Calculated properties

At the r2SCAN+rVV10 level, GaN (wurtzite), Mg content 12.5% and Sn content 12.5% of cation sites (fully relaxed Ga$_{36}$Mg$_6$Sn$_6$N$_{48}$ supercell, one special quasi-random structure) (remark: not checked against measurements) shows a static permittivity perpendicular to c (at fixed strain) of 10.07 and a static permittivity along c (at fixed strain) of 11.36.

According to r2SCAN+rVV10, Hf(NEtMe)4 adsorbed on bare β-Si3N4(0001) (0.67 intact molecules per nm²) (remark: partly dissociated, with a bond stretched by over 18%; the surface is metastable, as it has a lower form) has a shortest bond from adsorbate Hf to surface N of 2.30 Å, a shortest bond from adsorbate N to surface Si of 1.79 Å, a largest change in Hf-N bond length on adsorption of 0.457 Å, a largest change in C-N bond length on adsorption of 0.057 Å and a largest change in C-H bond length on adsorption of -0.020 Å.

According to r2SCAN meta-GGA, V$_\text{Ge}$ in rutile germania (M$_{tot}$ = 1 μ_B at q = -3, M$_{tot}$ = 0 μ_B at q = -4) (remark: such energies were too low in their lab check) has a vertical emission energy if radiative (electron capture at charge -3) of 0.70 eV, a vertical photoionization energy (electron release from charge -4) of 1.70 eV, a vertical emission energy if radiative (hole capture at charge -4) of 0.80 eV and a vertical photoionization energy (hole release from charge -3) of 1.81 eV.

According to r2SCAN meta-GGA, an O atom (bonded to 1 Ga and 3 Zn at 1.89 to 2.13 Å) in amorphous In-Ga-Zn oxide (In:Ga:Zn = 1:3:2) (defect-free, quenched sample 6) (remark: such values missed their lab check; a learned potential made the glass; the sign means little, as η is near 1) has a quadrupole coupling C_Q of ¹⁷O of -2.70 MHz and a field-gradient asymmetry η of 0.92.

According to RPBE//rev-vdW-DF2, the reaction SiH4* → SiH3* + H* on Si-terminated tetragonal MoSi2(112) precovered with 4.8 Cl per nm² (1.24 nm² cell) (remark: not checked against measurements; the surface itself rearranges; the layer rearranges into a higher form than its reference, and a lower one may exist) has a reaction energy (each species adsorbed separately) of 0.11 eV.

According to r2SCAN meta-GGA, an O atom (bonded to 1 In and 2 Ga; 3.02 Å from the defect) at interstitial H (charge -1; as H on metal; nearest metals Ga at 1.5 Å, In at 2.3 Å, Ga at 3.4 Å, Ga at 3.7 Å and Zn at 3.8 Å) in amorphous In-Ga-Zn oxide (In:Ga:Zn = 3:2:1) (remark: not checked against measurements; a learned potential made the glass; usually not the lowest form at this charge; includes a lasting rearrangement of the glass; without the cell's charged background, about 0.2 eV higher per unit of positive charge; with the core hole its sign may differ) has an initial-state O 1s binding-energy shift (relative to its element's mean in the defect-free film) of 0.01 eV and an initial-state O 1s binding-energy shift (relative to the same atom without the defect) of -0.14 eV.

According to HSE06 on r2SCAN geometries, an In atom (neighbours O at 2.11, 2.11, 2.12, 2.21 and 2.24 Å; nearest metal Ga at 2.97 Å; 4.84 Å from the defect) at an O vacancy with one H 3.3 Å away (charge 0; as H on metal; the missing O was bonded to 1 In, 1 Ga and 1 Zn; the metals nearest to the vacant site are In at 1.7 Å, Zn at 2.1 Å, In at 2.2 Å, Ga at 3.4 Å and In at 3.5 Å) in a-In–Ga–Zn–O with cation ratio In:Ga:Zn = 2:1:2 (remark: not checked against measurements; a learned potential made the glass; this method's Ga and In couplings were 30 to 70% too small in two measured radicals; the isotropic part lacks core polarization; this form is never the stable one in HSE06) has an isotropic ¹¹⁵In hyperfine coupling of 47.6 MHz, a principal ¹¹⁵In hyperfine value (smallest in size) of 45.3 MHz, a principal ¹¹⁵In hyperfine value (middle in size) of 45.7 MHz and a principal ¹¹⁵In hyperfine value (largest in size) of 51.7 MHz.

According to r2SCAN meta-GGA, W occupying Cu sites at the (211) twin boundary of θ-CuAl$_2$ (solute concentration at the boundary of 1 atom/0.74 nm²) (remark: not checked against measurements) has a segregation energy from a substitutional site in bulk CuAl2 (negative if bound) (most stable site) of -0.73 eV.

According to TASK, a C vacancy near the Al$_2$O$_3$/4H-SiC(0001) interface (distance 5.9 Å into the 4H-SiC layer from interface 2, 4H-SiC C-face (000$\bar{1}$) / Al$_2$O$_3$, site with 4 bonds to Si) (remark: one site in one model; the same calculation in HSE06 missed its lab check) has an effective correlation energy U (charge +1) of 0.08 eV, an effective correlation energy U (charge 0) of 1.20 eV and an effective correlation energy U (charge -1) of -0.20 eV.

According to rev-vdW-DF2, one Nb dopant at a first-layer Rh lattice site of the Rh(110) slab (remark: this method missed its lab check on pure metals) has a substitution energy (Nb taken from solid Nb, Rh returned to solid Rh) of -1.69 eV and a segregation energy (from the like site 5.2 Å deep, negative if this site is favored) of 0.20 eV.

At the rev-vdW-DF2 on r2SCAN+rVV10 geometries level, the reaction Zn-O + HF → Zn-F + H-O of one molecule with one Zn-O bond in glassy Zn$_2$SiO$_4$ (for a single typical 2.05 Å bond, target Zn 4-fold coordinated by O, leaving O attached to 1 Si and 2 Zn at 104° and 116° to the bond) (remark: not checked against measurements; a learned potential made the glass; the search is unsure in glasses with a metal) shows an energy of the molecule beside the bond before it reacts (relative to the free gas and the empty glass) of -0.11 eV.

At the binary-encounter-Bethe (BEB) theory on G0W0 levels//ωB97X-D3(BJ) level, gaseous In(MeCp)Me2 (name: dimethyl(methylcyclopentadienyl)indium) (remark: this method missed its lab check) shows a peak total electron-impact ionization cross section of 27.0 Å².

According to HSE06 hybrid DFT, Fe on Ga's site next to interstitial F in wurtzite GaN (P63mc) (charge -1, spin 5/2, about Cs symmetry, nucleus: Fe with 1 F at 1.95 Å and 4 N at 1.98 to 2.06 Å, part of the defect and with the most spin) has a net spin on the atom (in its Voronoi cell) of 4.163 electrons, a net s spin on the atom (in its PAW sphere) of 0.015 electrons, a net p spin on the atom (in its PAW sphere) of 0.061 electrons and a net d spin on the atom (in its PAW sphere) of 4.008 electrons.

According to rev-vdW-DF2, the band of the rock of CH3 bonded to Si (mixed with the motion of the slab's own bonds; the higher in wavenumber of 2 such; 10 modes per cell) on amorphous SiO2 with 4.1 Si-CH3 per nm² (computational cell 1.5 nm² in area) (remark: such values missed their lab check in r2SCAN+rVV10; one small patch, and a learned potential made the glass; less sure, as it couples to atoms that were held) has a harmonic wavenumber (intensity-weighted mean) of 799 cm-1.

At the PBEsol (partly with r2SCAN force constants) + T-matrix and Boltzmann transport level, Ag$_\text{Si}$ in 4H-silicon carbide (P6$_3$mc) (4H polytype, hexagonal silicon site, q = -1, 2 unpaired spins, without phonon-carrier scattering, defect density 1e20 cm⁻³, orientation-averaged) (remark: the same calculation in r2SCAN missed its lab check on dopants that give free carriers; the defect's scattering is probably a little low; leaves out scattering by the defect's spin or reorientation; may not be converged in the phonon mesh; rough, as its electronic state depends on the k-points; the force constants are rough; sensitive to a small gap between the defect's levels) shows a lattice thermal conductivity at 200 K of 163 W/(m K), a lattice thermal conductivity at 400 K of 89.0 W/(m K) and a lattice thermal conductivity at 600 K of 66.0 W/(m K).

According to PBEsol on HSE06 geometries, a nearest-neighbor N$_\text{Ge}$–C$_\text{Ge}$ pair in diamond-cubic germanium (at the measured lattice, charge -2, spin 1/2, about C1 symmetry, nucleus: Ge with 3 Ge at 2.49 to 2.53 Å, with the most spin) (remark: probably depends on the cell's size) has a net spin on the atom (in its Voronoi cell) of 0.127 electrons.